DFT results

[RPBE//rev-vdW-DF2] reaction cyclo[CH2CH2CH2CHCH2CH2CHCH]* → cod* + H* on Al/Cu-terminated θ-CuAl2(101), cod: 1,5-cyclooctadiene (remark: the barrier may be too low, as DFT didn't follow the whole path): reaction barrier measured from the adsorbed reactant = 1.34 eV
[r2SCAN meta-GGA] Si2N2O on (001) silicon, Si dangling bond (backed by three Si, a centre of the Pb family) with N in place of the Si near the interface, 0.9 Å into the Si from interface 1 (remark: one site in one model; not checked against measurements): passivation reaction energy (negative if exothermic) exchanging atoms with N2 molecules and Si (Fermi level at mid-gap of Si) = 0.43 eV
[DFT-LDA] monoclinic (P21/c) HfO2 with Al on 6.25% of the cation sites and Mo on 3.12% of the cation sites, stress-free, one quasi-random Hf29Al2MoO64 cell (remark: not checked against measurements): energy above the polar orthorhombic phase (Pca2_1) = -45.6 meV per formula unit
[LAK on r²SCAN geometries] amorphous In-Zn-O with In:Zn = 5:1, O atom (bonded to 3 In at 2.03 to 2.11 Å), defect-free, quenched sample 5 (remark: such values missed their lab check; a learned potential made the glass): ¹⁷O quadrupole coupling C_Q (eQV_zz/h) = 2.53 MHz
[HSE06 hybrid DFT] Mg on Ga's site with added H near the interface of amorphous Al2O3 on β-Ga2O3(-201), 2.2 Å into the β-Ga2O3 from interface 1 (remark: one site in one model; its depth differs with its charge; not checked against measurements): binding energy (positive if bound) relative to interstitial H 4.3 Å into the β-Ga2O3 (Fermi level at the VBM of β-Ga2O3) = -0.22 eV, binding energy (positive if bound) relative to interstitial H 4.3 Å into the β-Ga2O3 (Fermi level at mid-gap of β-Ga2O3) = 0.65 eV, binding energy (positive if bound) relative to interstitial H 4.3 Å into the β-Ga2O3 (Fermi level at the CBM of β-Ga2O3) = 0.65 eV
[harmonic transition-state theory on optB88-vdW//rev-vdW-DF2] CHCHCCHCHCHC* → CCHCHCHC* + C2H2* on Pt(111) (remark: the same calculation in rev-vdW-DF2 missed its lab check on barriers): log10 k_fwd (s⁻¹) at 200 °C = 0.7, log10 k_fwd (s⁻¹) at 300 °C = 3.1, log10 k_fwd (s⁻¹) at 400 °C = 4.7, log10 of the site-normalized backward rate constant in s⁻¹ at unit coverages, 300 °C = 0.3
[PBEsol ΔSCF on r²SCAN+rVV10 geometries] bare Pd(111) surface, C atom (bonded to 3 H and Si; one of 2 alike) of intact adsorbed SiMe2(NMe2)2, coverage 0.95 per nm² (remark: not checked against measurements): work-function-corrected C 1s BE shift (adsorbate-free surface Φ added) relative to C bonded to 3 H and Si in gas-phase Me2Si(NMe2)2 = -0.08 eV
[ωB97M-V//ωB97X-D3(BJ)] the gas-phase ligand exchange Ti(CH3)2Br2 + Al(CH3)3 → Ti(CH3)3Br + Al(CH3)2Br (remark: not checked against measurements): H(products) − H(reactants) at 298 K = 15.3 kJ/mol, Gibbs free energy of the products relative to the reactants at 100 °C and 1 bar = 9.0 kJ/mol, Gibbs free energy of the products relative to the reactants at 200 °C and 1 bar = 7.4 kJ/mol, Gibbs free energy of the products relative to the reactants at 300 °C and 1 bar = 5.8 kJ/mol, Gibbs free energy of the products relative to the reactants at 400 °C and 1 bar = 4.2 kJ/mol
[HSE06 hybrid DFT] Si (silicon), pair made of Fe at an interstitial site and Au at a substitutional site, charge 0, spin 3/2, about Cs symmetry, nucleus: Fe with 9 Si at 2.40 to 2.91 Å and 1 Au at 2.56 Å, part of the defect and with the most spin (remark: transition-metal guests' couplings missed their lab check; the orbital term is left out, and may be large): ⁵⁷Fe hyperfine principal value of smallest magnitude = -3.05 MHz, principal component of the ⁵⁷Fe hyperfine tensor (second largest in magnitude) = -11.1 MHz, ⁵⁷Fe hyperfine A-tensor principal value (largest in magnitude) = -11.7 MHz, core spin-polarisation part of the isotropic HFCC a_iso of ⁵⁷Fe = -31.5 MHz
[r2SCAN meta-GGA] amorphous In-Zn oxide (In:Zn = 1:3), O atom (bonded to 1 In and 3 Zn; to 4 Zn without the defect; 3.83 Å from the defect) at an O vacancy holding one H (charge -1; as H on metal; the missing O was bonded to 3 In and 1 Zn; nearest metals Zn at 1.8 Å, In at 1.9 Å, Zn at 2.0 Å, In at 2.8 Å and In at 3.7 Å) (remark: not checked against measurements; a learned potential made the glass; it may ionize in a larger cell; metals trap two of the electrons, and in HSE06 such forms are almost never as stable as charge +1; includes a lasting rearrangement of the glass; without the cell's charged background, about 0.2 eV higher per unit of positive charge; with the core hole its sign may differ): initial-state O 1s core-level binding energy shift relative to the O average in the defect-free film = 0.10 eV, change in the atom's initial-state O 1s binding energy on introducing the defect = 0.47 eV
[HSE06-D3(BJ)//r²SCAN+rVV10] F-terminated m-HfO2(-111) (18.3 F nm⁻²), reaction Hf* + 4 F* + 2 CH3COOH(g) → Hf vacancy + HfF2(CH3COO)2(g) + 2 HF(g) at a top Hf atom (originally bonded to 6 F; already out on the surface, 6.3 Å from its lattice site), in a rebuilt form of the surface, 1.31 nm² cell (remark: r2SCAN+rVV10 missed its lab check on which materials etch; the surface has many rebuilt forms, and lower ones may exist; the surface is metastable, as it has a lower form): overall reaction energy per removed atom = 2.57 eV
[r2SCAN meta-GGA] OSi2≡Si• centre near the SiO2 interface on Si(001) (model 3), 0.7 Å into the Si from interface 2, total charge 0, reaction: Si-H + HF → Si-F + H2 (remark: one path at one site in one model; an end point may not be fully relaxed; the path dips below its end; the products have a lower arrangement; only H's modes are counted; not checked against measurements): ZPE correction to the forward barrier (H) = -0.117 eV, ΔZPE of the forward barrier for D = -0.083 eV, ZPE(transition state) − ZPE(final state) for hydrogen = -0.040 eV, ZPVE correction to the reverse reaction barrier with D = -0.028 eV, reaction-energy shift from zero-point motion for ¹H = -0.077 eV, ΔZPE of reaction for D = -0.055 eV
[r²SCAN+rVV10] P42/nmc tetragonal Hf0.5Zr0.5O2 containing 6.25% aluminum and 6.25% tantalum on the metal sites, clamped to the polar phase's (001) plane at 0% biaxial strain, in its own lowest orientation, one quasi-random Hf14Zr14Al2Ta2O64 cell (remark: the tetragonal cell is distorted, and is tetragonal only on average): average volume per cation = 33.12 Å3, in-plane film stress, averaged over the two in-plane directions (tensile > 0) = -1.7 GPa
[r²SCAN+rVV10] La:HfO2 in the antipolar Pbca phase with 12.5% cation-site substitution and compensating vacancies on 3.12% of the O sublattice, dopants filling adjacent polar-phase (001) cation planes in turn, stress-free, Hf28La4O62 cell: Q_Bader(La), mean = 2.15 e, Q_Bader(Hf), mean = 2.72 e, Q_Bader(O), mean = -1.37 e
[DD-r²SCAN] monoclinic HfO2 [P21/c], N on O's site next to N on O's site, on the O site with 3 Hf neighbours at a mean 2.08 Å and the O site with 3 Hf neighbours at a mean 2.08 Å, net spin 0 μB at charge 0 and 1 μB at charge -1, in a metastable form at charge -1 (remark: it has rearranged away from the named sites; one charge is never the lowest (negative U)): charge-state transition level (0/-) referenced to the VBM = 5.43 eV, charge-state transition level (0/-) under the CBM = 1.15 eV
[LAK on r²SCAN geometries] In-Ga-Zn oxide (amorphous, 3:1:1 metal atomic ratio), In atom (neighbours O at 2.07, 2.15, 2.21 and 2.34 Å; nearest metal In at 3.02 Å; 2.2 Å from the defect) with the most spin in its sphere at an O vacancy holding one H (charge 0; as H on metal; the missing O was bonded to 1 In and 3 Zn; nearest metals Zn at 2.0 Å, Zn at 2.0 Å, In at 2.2 Å, Zn at 2.8 Å and In at 3.0 Å) (remark: not checked against measurements; a learned potential made the glass; it may ionize in a larger cell; the isotropic part lacks core polarization; this form is never the stable one in HSE06): A_iso(¹¹⁵In) = 2283 MHz, ¹¹⁵In hyperfine coupling tensor principal component (smallest in magnitude) = 2220 MHz, second-strongest principal hyperfine coupling to the indium-115 nucleus = 2227 MHz, ¹¹⁵In HFCC (largest-magnitude principal component) = 2401 MHz
[ωB97M-V//ωB97X-D3(BJ)] gas-phase dissociative ionization e⁻ + La(SiMe3)Cl2 → LaCl2⁺ + SiMe3 + 2 e⁻ (remark: not checked against measurements): thermodynamic threshold energy at 0 K = 8.32 eV
[rev-vdW-DF2] pristine Mo(110), band of the C-H stretch of CH3 bonded to N (the lower in wavenumber of 2 such; 2 modes per cell) at the reacting site before the step NMe2* → NMe* + CH3* (earlier: NMe2 is adsorbed alone), 1.1 nm² cell: mean internuclear distance r of the bonds taking part in the stretch = 1.114 Å
[RPBE//r²SCAN+rVV10] H-passivated InN(0001), reaction Al(CH3)3(g) + H* → Al(CH3)2* + CH4(g) (exchange with a surface group; the molecule's C atom bonds to the surface group's H atom, and the rest of the molecule stays on the surface) at a surface In atom, H on three top atoms in four, 1.30 nm² cell (remark: not checked against measurements; a carrier lies partly on the slab's underside; a structure isn't fully relaxed; its electronic state is in doubt; other bonds change too; the product isn't quite the equation's): ΔE_rxn from the separated reactants to the separated products = -0.93 eV, desorption energy of the volatile product = -0.22 eV
[LAK on r²SCAN geometries] In-Ga-Zn oxide (amorphous, 1:4:1 metal atomic ratio), Ga atom (bonded to 4 O at 1.80 to 1.87 Å) (the lower in coupling of 2 such), defect-free, quenched sample 6 (remark: such values missed their lab check; a learned potential made the glass; the sign means little, as η is near 1): C_Q (e²qQ/h) of ⁷¹Ga = 15.9 MHz
[r2SCAN meta-GGA] N_O near the a-Al2O3/a-In3GaZn2O8 interface, 0.2 Å into the amorphous Al2O3 from interface 1, at a site bonded to 3 Al (remark: one site in one model; shallow levels aren't counted): stable charge state at the a-In3GaZn2O8 VBM = 2 e, stable charge q with the Fermi energy at the amorphous In3GaZn2O8 conduction-band edge = -1 e
[harmonic transition-state theory on r²SCAN+rVV10//rev-vdW-DF2] CH3NC(CH3)NCH2* dissociation into CH3NC(CH3)N* + CH2* on ScSi(010) with a mixed Sc/Si termination (c < a < b) (remark: the same calculation in rev-vdW-DF2 missed its lab check on barriers): log10 k_fwd (s⁻¹) at 200 °C = -0.6, log10 k_fwd (s⁻¹) at 300 °C = 1.9, log10 k_fwd (s⁻¹) at 400 °C = 3.7, log10 of the site-normalized backward rate constant in s⁻¹ at unit coverages, 300 °C = -1.1, log10 of the reactive uptake coefficient per gas-surface collision at T = 300 °C = 0.0
[RPBE//rev-vdW-DF2] the reaction NH3* + F* → NH2* + HF* on Co/Si-terminated CoSi2(110) (remark: not checked against measurements): reaction energy with each species adsorbed separately = 0.95 eV
[DD-r²SCAN] InP (indium phosphide), pair made of H at an interstitial site and a Cd substitutional on In, in its lowest form at each charge: lowest principal elastic dipole moment at charge 0 (positive sign: defect expands the lattice) = 4.4 eV, middle principal value of the elastic dipole tensor P_ij at q = 0 (positive = expands the crystal) = 4.4 eV, largest principal value of the elastic dipole tensor in charge state 0 (positive for lattice expansion) = 5.6 eV
[r²SCAN+rVV10] clean GaN(0001)-(2×2) with Ga adatoms, reaction B(C2H5)3(g) → B(C2H5)2* + C2H5* (dissociative adsorption; B(C2H5)2 goes to the Ga adatom and C2H5 to the Ga rest atom) at an adatom and the nearest rest atom (bare Ga and bare Ga), 1.05 nm² cell: Bader charge of reacting B (TS) = 1.15 e, Bader charge of reacting C (TS) = -0.61 e
[r²SCAN on HSE06 geometries] cubic diamond (carbon), Ag at a substitutional site, charge +1, spin 1, about C3v symmetry, nucleus: C with 3 C at 1.50 Å and 1 Ag at 1.90 Å, 3.03 Å from the atom with the most spin: Voronoi atomic spin population ρ = -0.048 electrons
[r²SCAN+rVV10] AlN (wurtzite), Sr content 8.33% and Sn content 8.33% of cation sites, stress-free, one quasi-random Al40Sr4Sn4N48 cell, uniform polarization reversal through the layered hexagonal structure (remark: not checked against measurements): polarisation switching barrier = 308.6 meV per formula unit, energy difference between the reversed and initial states at fixed dopant positions = 12.1 meV per formula unit, spontaneous polarisation along c, taken as half the switched charge = 126.6 μC cm⁻²
[rev-vdW-DF2//r²SCAN+rVV10] Ge(100)-(2×1), with one F on each dimer atom, etch step (*Ge)2GeF2 + Br2(g) → (*Ge)GeBrF2 + *GeBr (Br2 breaking the Ge-Ge back bond; once the site has reacted with 1 F2), 1.28 nm² cell (remark: not checked against measurements): reactant adsorption energy (negative if bound) = -0.24 eV, energy of the product state with respect to the non-interacting reactants = -1.16 eV, E(product) − E(separated reactants) at the best site found = -1.53 eV
[r2SCAN meta-GGA] hexagonal MoC (molybdenum monocarbide) [P-6m2], Re diffusion via vacancies, on Mo's site, paired with a vacancy of Mo (remark: a structure wasn't relaxed in its final electronic state): Bader charge on Re in the most stable configuration = 1.12 e, Re magnetic moment in the lowest-energy configuration = 0 μ_B, ΔV_rel (ground state) = -3.4 Å3, d_min(Re-C) in the lowest-energy configuration = 2.16 Å
[r²SCAN ΔSCF on r²SCAN+rVV10 geometries] bare Al(111) surface, O atom (in CH2O; bonded to C, and to 2 Al of the surface) of the adsorbed product of the step OMe* → H2C=O* + H* (earlier: OMe is adsorbed alone), coverage 0.91 per nm² (remark: not checked against measurements; the product may have lower forms): core-level O 1s binding-energy shift (relative to O bonded to H and C in gaseous MeOH, after adding the adsorbate-free surface's work function) = -3.15 eV, initial-state part of the O 1s shift (relative to O bonded to H and C in gaseous MeOH, after adding the adsorbate-free surface's work function) = 1.17 eV, final-state (screening) part of the O 1s shift (relative to O bonded to H and C in gaseous MeOH, after adding the adsorbate-free surface's work function) = -4.32 eV
[DD-PBE0 on HSE06 geometries] 4H-silicon carbide, pair made of a vanadium substitutional on Si and a F substitutional on C, 4H polytype, charge +3, spin 1/2, on the quasi-cubic site of C and the quasi-cubic site of Si, about C1 symmetry, nucleus: Si with 4 C at 1.85 to 1.95 Å and 1 V at 2.58 Å, 2.58 Å from the atom with the most spin (remark: the isotropic part lacks core polarization): isotropic hyperfine constant a(²⁹Si) = -14.3 MHz, b(²⁹Si) (A∥ = a + 2b) = 0.47 MHz
[r²SCAN with HSE06 band edges] tetragonal zirconia, C at an interstitial site, in the growth that favours it most, with chemical potentials relative to the elements of 0 eV for C (remark: a lower state may be missing; not checked against measurements): defect formation energy at the valence band maximum (q = +1) = 2.95 eV, defect formation energy at the valence band maximum (q = -1) = 10.07 eV